Simulation summary

With r2SCAN-D4//ωB97X-D3(BJ), we obtain for the gas-phase dissociative electron attachment e⁻ + PH2F → PHF⁻ + H (remark: not checked against measurements) a thermodynamic energy threshold E_thr at 0 K of 2.27 eV.
With B2GP-PLYP-D3(BJ)//ωB97X-D3(BJ), we obtain for the SbF4 + F⁻ channel of DEA to gaseous SbF5 (remark: not checked against measurements) a thermodynamic energy threshold E_thr at 0 K of 0.86 eV.
With ωB97M-V//ωB97X-D3(BJ), we obtain for the gas-phase dissociative electron attachment e⁻ + ZrCpBr2 → ZrCpBr + Br⁻ (remark: not checked against measurements) a thermodynamic energy threshold E_thr at 0 K of 1.19 eV.
Calculations on the gas-phase ion-pair formation e⁻ + BMe2(NHtBu) → BMe(NHtBu)⁺ + CH3⁻ + e⁻ with PBE0-D3(BJ)//ωB97X-D3(BJ) (remark: not checked against measurements) yield a thermodynamic energy threshold E_thr at 0 K of 9.84 eV.
With B2GP-PLYP-D3(BJ)//ωB97X-D3(BJ), we obtain for the gas-phase ion-pair formation e⁻ + EtCpH → C5H5⁻ (SMILES [C]1=CC=CC1) + C2H5⁺ + e⁻ (parent molecule: 1-ethylcyclopentadiene) (remark: not checked against measurements) a thermodynamic energy threshold E_thr at 0 K of 11.38 eV.
Calculations on the gas-phase dissociative electron attachment e⁻ + BH2(OEt) → BH2⁻ + OEt with CCSD(T)//ωB97X-D3(BJ) (remark: not checked against measurements; a ground state's spin is unsure; a structure keeps a stray imaginary mode) yield a thermodynamic energy threshold E_thr at 0 K of 5.77 eV.
Calculations on gas-phase dissociative attachment (e + Zn(OH)2 → OH⁻ + Zn(OH)) with r2SCAN-D4//ωB97X-D3(BJ) (remark: not checked against measurements) yield a thermodynamic energy threshold E_thr at 0 K of 2.47 eV.
Calculations on the dissociative attachment process e + CFBrI → F + CBrI⁻ in the gas phase with ωB97M-V//ωB97X-D3(BJ) (remark: not checked against measurements) yield a thermodynamic energy threshold E_thr at 0 K of 2.26 eV.
Calculations on the gas-phase ion-pair formation e⁻ + Co(SiH3)(CO)2 → Co(CO)2⁺ + SiH3⁻ + e⁻ with CCSD(T)//ωB97X-D3(BJ) (remark: not checked against measurements; a ground state's spin is unsure) yield a thermodynamic energy threshold E_thr at 0 K of 7.48 eV.
With B2GP-PLYP-D3(BJ)//ωB97X-D3(BJ), we obtain for the gas-phase dissociative electron attachment e⁻ + ZnH(OiPr) → ZnH⁻ + OiPr (remark: not checked against measurements) a thermodynamic energy threshold E_thr at 0 K of 3.14 eV.
Calculations on the gas-phase dissociative electron attachment e⁻ + SiEtF3 → SiEtF2 + F⁻ with CCSD(T)//ωB97X-D3(BJ) (remark: not checked against measurements) yield a thermodynamic energy threshold E_thr at 0 K of 3.75 eV.
Calculations on the gas-phase dissociative ionization e⁻ + WF5(SMe) → WF4(SMe) + F⁺ + 2 e⁻ with r2SCAN-D4//ωB97X-D3(BJ) (remark: not checked against measurements) yield a thermodynamic energy threshold E_thr at 0 K of 22.01 eV.
Calculations on the gas-phase ion-pair formation e⁻ + MoO2Cl(NEtMe) → MoO2Cl⁻ + NEtMe⁺ (rearranged) + e⁻ with B2GP-PLYP-D3(BJ)//ωB97X-D3(BJ) (remark: not checked against measurements; a ground state's spin is unsure) yield a thermodynamic energy threshold E_thr at 0 K of 6.79 eV.
With r2SCAN-D4//ωB97X-D3(BJ), we obtain for gas-phase dissociative attachment (e + AlH(SH) → SH + AlH⁻) (remark: not checked against measurements) a thermodynamic energy threshold E_thr at 0 K of 2.51 eV.
With B2GP-PLYP-D3(BJ)//ωB97X-D3(BJ), we obtain for the gas-phase ion-pair formation e⁻ + GeH2(OMe2) → GeH2⁻ + Me2O⁺ + e⁻ (remark: not checked against measurements) a thermodynamic energy threshold E_thr at 0 K of 9.53 eV.
Calculations on electron-impact ion-pair formation from gas-phase CF3CH2OCF2CHF2 yielding CHF2CF2O⁻ and rearranged CF3CH2⁺ (parent molecule: 1,1,2,2-tetrafluoroethyl 2,2,2-trifluoroethyl ether) with B2GP-PLYP-D3(BJ)//ωB97X-D3(BJ) (remark: not checked against measurements) yield a thermodynamic energy threshold E_thr at 0 K of 8.53 eV.
Calculations on the dissociative attachment process e + HfCl3(NSi2H6) → Cl + HfCl2(NSi2H6)⁻ in the gas phase with PBE0-D3(BJ)//ωB97X-D3(BJ) (remark: not checked against measurements) yield a thermodynamic energy threshold E_thr at 0 K of 3.94 eV.
Calculations on gas-phase dissociative attachment (e + Sn(NH2)2 → NH2⁻ + Sn(NH2)) with B2GP-PLYP-D3(BJ)//ωB97X-D3(BJ) (remark: not checked against measurements) yield a thermodynamic energy threshold E_thr at 0 K of 2.56 eV.
Calculations on gas-phase dissociative attachment (e + SbO(OH)2 → OH + SbO(OH)⁻) with r2SCAN-D4//ωB97X-D3(BJ) (remark: not checked against measurements) yield a thermodynamic energy threshold E_thr at 0 K of 0.54 eV.
With B2GP-PLYP-D3(BJ)//ωB97X-D3(BJ), we obtain for non-resonant production of the fragment ion pair Zr⁺ + OH⁻ by electron impact on gaseous Zr(OH) (remark: not checked against measurements; spin-contaminated; an atom's spin-orbit lowering may be too small) a thermodynamic energy threshold E_thr at 0 K of 9.95 eV.
With r2SCAN-D4//ωB97X-D3(BJ), we obtain for the gas-phase dissociative electron attachment e⁻ + HfCp(NH2)2 → Hf(NH2)2 + Cp⁻ (remark: not checked against measurements; the spin-orbit correction may lower a closed shell slightly too much) a thermodynamic energy threshold E_thr at 0 K of 2.90 eV.
Calculations on the gas-phase dissociative ionization e⁻ + SiF2(NHtBu) → SiF2 + NHtBu⁺ (rearranged) + 2 e⁻ with B2GP-PLYP-D3(BJ)//ωB97X-D3(BJ) (remark: not checked against measurements) yield a thermodynamic energy threshold E_thr at 0 K of 7.31 eV.
Calculations on the gas-phase ion-pair formation e⁻ + AlBr3(OMe2) → AlBr3⁻ + Me2O⁺ + e⁻ with ωB97M-V//ωB97X-D3(BJ) (remark: not checked against measurements) yield a thermodynamic energy threshold E_thr at 0 K of 9.65 eV.
Calculations on the EI fragmentation of gaseous As(SiH3) to As⁺ (As(SiH3) + e⁻ → As⁺ + SiH3 + 2e⁻) with CCSD(T)//ωB97X-D3(BJ) (remark: not checked against measurements; an atom's spin-orbit lowering may be too small) yield a thermodynamic energy threshold E_thr at 0 K of 12.10 eV.